compound & space group & case & theory & outward relaxation of surface Y atoms relative to the slab center [Å] \\
\hline
orthorhombic Y$_{3}$ScO$_{6}$(100) surface & Cmc2$_{1}$ & outermost layer Y, subsurface 2 O & r²SCAN & -0.65 \\